Calculated properties

| Formula | Case | Theory | Remark | Result |
|---|---|---|---|---|
| amorphous HfO$_2$ bearing 6.7 OH groups per square nanometer | I atom (bonded to Hf; accepting an H bond from O; one of 3 alike) of intact adsorbed HfI4, surface coverage 0.84 nm⁻² | HSE06 ΔSCF on r²SCAN+rVV10 geometries | not checked against measurements; one small patch, and a learned potential made the glass | core-level I 3d5/2 binding-energy shift (relative to I bonded to Hf in gaseous HfI4) -2.83 eV |
| bare NiAl(110) | I atom (in I3Ti; bonded to Ti, and to Ni of the surface) of reacted TiI4 (split into I3Ti (on Ni) and I (on Al and Ni)), coverage 1.08 per nm² | r²SCAN ΔSCF on r²SCAN+rVV10 geometries | not checked against measurements; other products may be lower | core-level I 3d5/2 binding-energy shift (relative to I bonded to Ti in gaseous titanium tetraiodide, after adding the adsorbate-free surface's work function) -1.56 eV; initial-state part of the I 3d5/2 shift (relative to I bonded to Ti in gaseous titanium tetraiodide, after adding the adsorbate-free surface's work function) 0.64 eV; final-state (screening) part of the I 3d5/2 shift (relative to I bonded to Ti in gaseous titanium tetraiodide, after adding the adsorbate-free surface's work function) -2.20 eV |
| hydroxylated α-Al$_2$O$_3$(0001) slab carrying 15.3 bridging OH groups per square nanometer of surface | I atom (in H2ISi; bonded to Si; accepting an H bond from O) of the adsorbed product of the step O-H* + SiH2I2 → O-SiH2I* + HI, surface coverage 0.73 nm⁻² | r²SCAN ΔSCF on r²SCAN+rVV10 geometries | not checked against measurements; the product may have lower forms | core-level I 3d5/2 binding-energy shift (relative to I bonded to Si in gaseous SiH2I2) -2.35 eV; initial-state part of the I 3d5/2 shift (relative to I bonded to Si in gaseous SiH2I2) -1.50 eV; final-state (screening) part of the I 3d5/2 shift (relative to I bonded to Si in gaseous SiH2I2) -0.85 eV |